First-principles data

vdW-DF3-opt2 gives the (110) surface of Y2ScInN4 [Pmm2] (8.4 Å film) an ionization energy of 3.64 eV.
PBEsol predicts that the (100) surface of orthorhombic ordered Mg₀.₅Hg₀.₅S [Pna2₁, no. 33] (14.2 Å film) has an ionization energy of 6.05 eV.
PBEsol predicts that the (100) surface of orthorhombic Ga₅NPAs₃ [Imm2, no. 44] (7.6 Å film) has an ionization energy of 4.80 eV.
r²SCAN gives an isolated sheet of rhombohedral Sb₂S₂Te [R3m, no. 160] (2 layers) (remark: doubtful) an ionization energy of 4.39 eV.
HISS+SOC predicts that the (010) surface of monoclinic CaLaAgTe₃ [P2₁/m, no. 11] (4.3 Å film) has an ionization energy of 6.07 eV.
PBEsol gives a (010) film of Ba3Cu2O5 (about 8 Å thick (on the ordered crystal's own axes), with Ca for the outermost Ba) an ionization energy of 3.56 eV.
r²SCAN predicts that the (11-20) surface of CdHg3Te4 [R3m] (6.9 Å film) has an ionization energy of 5.17 eV.
r2SCAN+D3(BJ)-ATM gives the (112̄0) surface of trigonal ordered Sc₀.₅In₀.₅N [P3m1, no. 156] (5.3 Å film) an ionization energy of 4.59 eV.
r2SCAN+D3(BJ) predicts that an isolated sheet of tetragonal SrBiSe₂F [P4/nmm, no. 129] (1 layer) has an ionization energy of 5.32 eV.
r²SCAN predicts that a (100) film of BaCuSF (about 8 Å thick, with Cl for the outermost F) has an ionization energy of 4.56 eV.
PBEsol predicts that the (112̄0) surface of hexagonal SrZnOTe [P6₃mc, no. 186] (10.4 Å film) has an ionization energy of 4.64 eV.
r²SCAN predicts that the (110) surface of tetragonal HfWO₄ [I4₁md, no. 109] (4.8 Å film) has an ionization energy of 4.51 eV.
HSEsol gives the (010) surface of In2TiF6 [C2/m] (11.3 Å film) an ionization energy of 6.54 eV.
vdW-DF3-opt1 gives the (100) surface of tetragonal Ba₂MgS₂I₂ [I4/mmm, no. 139] (7.4 Å film) an ionization energy of 4.38 eV.
r2SCAN+D4 predicts that the (110) surface of chalcopyrite ZnSiSb₂ (10.7 Å film) has an ionization energy of 4.85 eV.
r²SCAN predicts that the (110) surface of tetragonal ordered Mg₀.₅Zn₀.₅Se [I4̄2d, no. 122] (4.1 Å film) has an ionization energy of 6.40 eV.
PBEsol predicts that the (112̄0) surface of trigonal CsRbCd₂P₂ [P3̄m1, no. 164] (4.4 Å film) has an ionization energy of 2.30 eV.
PBEsol gives the (112̄0) surface of hexagonal RbK₂Bi [P6̄m2, no. 187] (6.2 Å film) an ionization energy of 2.12 eV.
HSE06 predicts that the (100) surface of FrNaH2 [P4/nmm] (4.5 Å film) has an ionization energy of 4.39 eV.
HSE06 gives the (110) surface of SrH4N2 [I41/amd] (7.7 Å film) an ionization energy of 5.19 eV.
HSE06 predicts that the (11-20) surface of CsIrS2 [P63/mmc] (7.5 Å film) has an ionization energy of 3.47 eV.
HISS gives the (112̄0) surface of rhombohedral Y₂NiZnO₆ [R3̄, no. 148] (10.9 Å film) an ionization energy of 7.88 eV.
HISS predicts that an isolated sheet of monoclinic RhBr₃ [C2/m, no. 12] (3 layers) has an ionization energy of 7.68 eV.
PBEsol predicts that the (10-10) surface of Sc2Te3 [R-3] (8.1 Å film) has an ionization energy of 5.04 eV.
r2SCAN+rVV10 predicts that the (100) surface of CdZnO2 [Pna21] (14.7 Å film) has an ionization energy of 5.68 eV.
TASK predicts that a thin film exposing the (001) face of CaMgS₂ (about 8 Å thick (on the ordered crystal's own axes), with Cd for the outermost Mg) has an ionization energy of 5.22 eV.
HISS gives the (010) surface of monoclinic Mg₂CdZnO₄ [Cm, no. 8] (8.3 Å film) an ionization energy of 6.99 eV.
HSE06 predicts that the (112̄0) surface of rhombohedral InSbTe₂ [R3m, no. 160] (10.7 Å film) has an ionization energy of 4.22 eV.
PBEsol gives the (100) surface of tetragonal Na₃TaS₄ [I4̄2m, no. 121] (6.2 Å film) an ionization energy of 5.41 eV.
HSE06 gives the (010) surface of RbVCl6 [C2/m] (17.2 Å film) an ionization energy of 8.10 eV.
PBEsol+D3 predicts that the (101̄0) surface of wurtzite LiBr (10.7 Å film) has an ionization energy of 7.01 eV.
PBEsol gives a thin film exposing the (112̄0) face of Ca₂SF₂ (about 10 Å thick (on the ordered crystal's own axes), with Zn for the outermost Ca) an ionization energy of 6.48 eV.